{"formula": "HfZrO4", "sg": "Pc", "case": "F–La complex (F_O–La_Hf), an ordered alloy", "xc": "PBE0", "remark": "the host may rearrange around F_O–La_Hf(+2); the host may rearrange around La_Hf(+1)", "binding energy (isolated defects minus complex) for F_O^{+} + La_Hf^{+} → (F_O–La_Hf)^{2+} [eV]": 0.09}
{"formula": "antiperovskite Fe3PtN (111) surface", "case": "half a plane of N termination above Fe3Pt", "xc": "r²SCAN", "outward shift δz of outer N atoms with respect to mid-slab [Å]": -0.02}
{"formula": "cubic spinel ZnGa2O4", "case": "Si substitutional on Ga, in the growth that favours it most", "xc": "r²SCAN with HSE06 band edges", "defect formation energy E^f for a mid-gap Fermi level [eV]": -0.68}
{"formula": "CaAg2SiSe4", "sg": "I222", "case": "Sr substitutional on Ag", "xc": "HSE06", "remark": "further charges may be stable", "trap level Et − Ev (+/0) [eV]": 0.79, "trap depth Ec − Et (+/0) [eV]": 0.01}
{"formula": "Ag2Ga2TeSe3", "sg": "C2", "case": "Ag monovacancy, in the growth that favours it most", "xc": "r²SCAN+rVV10 with HSE06 band edges", "E_f(q = 0, EF = E_VBM) [eV]": 0.78, "E_f(q = -1, EF = E_VBM) [eV]": 0.82}
{"formula": "PbSn3Te4", "sg": "Cmmm", "xc": "r²SCAN+rVV10", "atomic volume [A^3/atom]": 32}
{"formula": "cubic ZrOS", "case": "F substitutional on S, in the growth that favours it most", "xc": "r²SCAN with HSE06 band edges", "defect formation energy E^f for a mid-gap Fermi level [eV]": 0.04}
{"formula": "PtTeSe4", "sg": "C2/m", "case": "interstitial Te", "xc": "r²SCAN+rVV10 with HSE06 band edges", "remark": "further charges may be stable", "trap level Et − Ev (2+/+) [eV]": 0.40, "trap depth Ec − Et (2+/+) [eV]": 0.02, "trap level Et − Ev (+/0) [eV]": 0.42, "trap depth Ec − Et (+/0) [eV]": 0.01}
{"formula": "CaPd2Ge2 (101) surface", "sg": "I4/mmm", "case": "half a plane of Ca termination above Pd", "xc": "r²SCAN", "directionally averaged tensile surface stress [N/m]": 0.5}
{"formula": "KNaThF6 (01-11) surface", "sg": "P-3", "case": "F termination above KF2, from the bulk band edges", "xc": "HSE06", "electron affinity χ [eV]": 0.7}
{"formula": "Sr2PtIn2 (001) surface", "sg": "C2/m", "case": "In termination above Sr", "xc": "r²SCAN", "outward shift δz of outer In atoms with respect to mid-slab [Å]": -0.10}
{"formula": "AuSeO3 (001) surface", "sg": "P-1", "case": "half a plane of Au termination above O", "xc": "r²SCAN+rVV10", "outward shift δz of outer Au atoms with respect to mid-slab [Å]": -0.27}
{"formula": "CuCd2GaSe4 (110) surface", "sg": "I-42m", "case": "Cd2Se2 termination above CuGaSe2, from the bulk band edges", "xc": "r²SCAN+rVV10", "electron affinity χ [eV]": 4.8}
{"formula": "SrCoGa", "sg": "P4/nmm", "xc": "r²SCAN+rVV10", "net magnetic moment μ [Bohr magnetons per atom]": 0.0}
{"formula": "Ta12MoO33 (10-1) surface", "sg": "C2", "case": "O termination above half a plane of Ta, half a plane of O, O (out of 3 O), half a plane of Ta, 2 O (out of 3 O), half a plane of O, half a plane of Ta and O, from the bulk band edges", "xc": "HSE06", "electron affinity χ [eV]": 2.9}
{"formula": "Cd3BeTe4 (100) surface", "sg": "P-43m", "case": "half a plane of Cd termination above 2 Te, from the bulk band edges", "xc": "r²SCAN+rVV10", "electron affinity χ [eV]": 3.5}